Calculated properties

When C on Si's site near the interface of SiO2 on 4H-SiC(1-100) (5.8 Å into the amorphous SiO2 from interface 1, at a site bonded to 4 O) is calculated with HSE06 (remark: one site in one model; includes a wider rearrangement of the stack; not converged with the cell's size; its depth differs with its charge; this method missed its lab check), the defect effective U parameter centered on charge state 0 is 4.11 eV.